Computed values

intermetallic Y3Rh2AgIn3 (P31m), neutral indium vacancy, 27-atom cell by HSE06 hybrid DFT -> DOS within ~0.4 eV of EF 0.476 states/eV per atom